Computed values

r2SCAN meta-GGA run on interstitial O atom in the vicinity of the a-Al₂O₃/a-In₃GaZn₂O₈ interface, 7.3 Å into the amorphous In₃GaZn₂O₈ layer from interface #2, charge-+2 geometry bonded to 1 In + 1 O + 1 Zn, charge--2 geometry bonded to 2 In + 2 Zn (remark: one site in one model; a metastable level in HSE06; the glass itself may hold the carrier; the same calculation in HSE06 missed its lab check) finished: +1/0 trap level above the valence band edge of amorphous In₃GaZn₂O₈ = 0.29 eV, 0/-1 trap level above the valence band edge of amorphous In₃GaZn₂O₈ = 0.82 eV, -1/-2 trap level above the valence band edge of amorphous In₃GaZn₂O₈ = 0.68 eV
HSE06 hybrid DFT run on interstitial In atom in the vicinity of the a-HfO₂/a-In₃GaZn₂O₈ interface, 0.5 Å inward from interface 1 in amorphous HfO₂, bonded to 5 O at q = +3 and to 5 O + 1 Zn at q = +1 (remark: one site in one model; one charge is only metastable; includes a wider rearrangement of the stack; the defect moves or rebonds away from this site; not converged with the cell's size; this method missed its lab check) finished: +3/+1 trap level above the valence band edge of amorphous In₃GaZn₂O₈ = 2.35 eV, separation between the amorphous In₃GaZn₂O₈ conduction-band edge and the +3/+1 trap level, E_C − E_t = -0.09 eV, +3/+1 trap level above the valence band edge of amorphous HfO₂ = 2.77 eV, separation between the amorphous HfO₂ conduction-band edge and the +3/+1 trap level, E_C − E_t = 2.78 eV